Simulation summary

Crystal, Symmetry, System, Method, Remark, Result
wurtzite AlN, P63mc, "Ca on Al's site next to Sc on Al's site, charge 0, spin 1/2, about C1 symmetry, nucleus: N with 4 Al at 1.85 to 1.90 Å, 2.78 Å from the atom with the most spin", DFT-HSE06, -, isotropic ¹⁴N hyperfine coupling a 4.21 MHz; axial ¹⁴N hyperfine coupling b (A∥ = a + 2b) 3.71 MHz; quadrupole coupling eQVzz/h of ¹⁴N -0.12 MHz; field-gradient asymmetry η 0.57; net spin on the atom (in its Voronoi cell) 0.064 electrons; net s spin on the atom (in its PAW sphere) 0.002 electrons
h-BN, P63/mmc, "Mg on B's site next to interstitial H, at the measured lattice, charge +1, spin 1/2, about C1 symmetry, nucleus: N with 2 B at 1.44 Å and 1 Mg at 2.00 Å, with the most spin", PBEsol on HSE06 geometries, -, isotropic ¹⁴N hyperfine coupling a 20.8 MHz; axial ¹⁴N hyperfine coupling b (A∥ = a + 2b) 21.6 MHz; quadrupole coupling eQVzz/h of ¹⁴N 2.30 MHz; net spin on the atom (in its Voronoi cell) 0.422 electrons
wurtzite GaN, P63mc, "Os on Ga's site, charge +2, spin 1/2, about Cs symmetry, nucleus: N with 1 Os at 1.96 Å and 3 Ga at 2.01 to 2.03 Å, 1.96 Å from the atom with the most spin", r2SCAN on HSE06 geometries, in a test radical the isotropic part was over 25% off the all-electron value, isotropic ¹⁴N hyperfine coupling a 3.31 MHz; axial ¹⁴N hyperfine coupling b (A∥ = a + 2b) 3.55 MHz